When polar orthorhombic (Pca21) ZrO2 with Ba on 3.12% of the cation sites and compensating vacancies on 1.56% of the O sites ((001) film, εxx = εyy = -3%, single SQS cell (Zr31BaO63)) is calculated with r²SCAN (remark: not checked against measurements), the mean static permittivity (at fixed strain) is 23.7, the static permittivity normal to the film (at fixed strain) is 27.6, the mean optical permittivity is 5.03, the static permittivity along the long axis a (at fixed strain) is 20.3, the static permittivity along b (at fixed strain) is 23.4 and the static permittivity along the polar axis c (at fixed strain) is 27.6.